| Crystal | Symmetry | Theory | Remark | Result |
|---|---|---|---|---|
| ruthenium diboride (110)/strontium yttrium oxide (001) | - | r2SCAN+rVV10 with HSE06 band edges | this method failed a lab check: a barrier's change between two metals on one substrate | n-type barrier height 1.85 eV; p-type barrier height 3.45 eV |
| PbZr$_{0.25}$Ge$_{0.75}$O$_3$/strontium titanate, strained to AgNbO$_3$ (001) | - | a dielectric-dependent hybrid+SOC | this method failed a lab check: barrier for electrons | CBO (SrTiO$_3$ relative to PbZr$_{0.25}$Ge$_{0.75}$O$_3$) -0.306 eV |
| zinc tin phosphide (110)/copper indium diselenide (110) junction | - | r2SCAN+rVV10 with HSE06 band edges | - | VBO (ZnSnP$_2$ relative to CuInSe$_2$) -0.0879 eV; CBO (ZnSnP$_2$ relative to CuInSe$_2$) 0.888 eV |
| titanium(0001) on top of dicobalt silicide (001), coincidence cell 4 | - | r2SCAN+rVV10 | - | interfacial work of separation 4.91 J/m^2; shortest nearest-neighbour distance across the interface 2.17 Å; contact potential across the interface -0.0730 eV |
| magnesium fluoride (110) on top of yttrium fluoride (010) | - | r2SCAN+rVV10 | - | interfacial work of separation 0.877 J/m^2; shortest nearest-neighbour distance across the interface 1.92 Å; interface dipole potential step ΔV 1.09 eV |
| palladium monotelluride (0001) on top of CaAgAs(10$\bar{1}$0) | - | r2SCAN+rVV10 | this method failed a lab check: work of separation | interfacial work of separation 1.94 J/m^2 |
| molybdenum phosphide (10$\bar{1}$1) on top of aluminum phosphate (0001) | - | r2SCAN+rVV10 | - | shortest nearest-neighbour distance across the interface 1.98 Å; interface dipole potential step ΔV -0.908 eV |
| V$_3$C$_2$ | Cmcm, #63 | DFT-r2SCAN | - | energy released on reaction with solid magnesium 0.00 eV per Mg atom; mass of Mg taken up in step 1 relative to initial sample mass 0.0 % |
| gold(111) on top of Sr$_2$ZnN$_2$(001), coincidence cell 3 | - | r2SCAN+rVV10 | this method failed a lab check: work of separation | interfacial work of separation 1.17 J/m^2 |
| tin(100) on top of chromium aluminum carbide (10$\bar{1}$0) | - | r2SCAN+rVV10 | - | interfacial work of separation 1.56 J/m^2; shortest nearest-neighbour distance across the interface 2.66 Å; contact potential across the interface -0.364 eV |
| monoclinic molybdenum dioxide (100)/lithium niobite (0001) | - | r2SCAN+rVV10 with HSE06 band edges | this method failed a lab check: a barrier's change between two metals on one substrate | n-type barrier height 2.25 eV; p-type barrier height 0.114 eV |
| Fdd2 TiP2S6(110) on P63/mmc CaIn2P2(0001) | - | r2SCAN+rVV10 with HSE06 band edges | - | VBO (TiP$_2$S$_6$ relative to CaIn$_2$P$_2$) -1.78 eV; CBO (TiP$_2$S$_6$ relative to CaIn$_2$P$_2$) -0.600 eV |
| Fd-3m ZnAl2O4(110) on F-43m ZnSe(110) | - | r2SCAN+rVV10 with HSE06 band edges | - | VBO (ZnAl$_2$O$_4$ relative to ZnSe) -2.63 eV; CBO (ZnAl$_2$O$_4$ relative to ZnSe) 1.07 eV |
| strontium hydride (100) on top of zinc tin antimonide (110) | - | r2SCAN+rVV10 | - | interfacial work of separation 0.870 J/m^2; shortest nearest-neighbour distance across the interface 1.67 Å; interface dipole potential step ΔV -0.792 eV |
| chromium tetraboride (001) on top of rhombohedral lanthanum aluminate (0001) | - | r2SCAN+rVV10 | this method failed a lab check: work of separation | interfacial work of separation 1.68 J/m^2 |
| I-42d CuInS2(101) on P63/mmc BN(0001) | - | r2SCAN+rVV10 with HSE06 band edges | - | VBO (CuInS$_2$ relative to BN) 0.902 eV; CBO (CuInS$_2$ relative to BN) -3.43 eV |